Ca7CuPt2O12 (C2) was studied in r2SCAN with spin–orbit coupling, where its Cu orbital magnetic moment (spin quantization axis along [401]) equals 0.019 μB and its mL(Cu) with the spin axis along [−0.12 0 1] equals 0.021 μB.
Within DFT (r2SCAN), TiNi₆Ge (P4/mmm, No. 123) is found to have an unscreened Drude plasma energy of 2.29 eV, a minimum Drude plasma frequency over polarization directions of 2.22 eV, a lowest plasmon energy of 16.21 eV, a Q_LSP (−ε′/ε″) at 633 nm of 0.32, an αs (opaque sample) of 35 % and a fraction of daylight transmitted by a 10-nm-thick film of 15 %.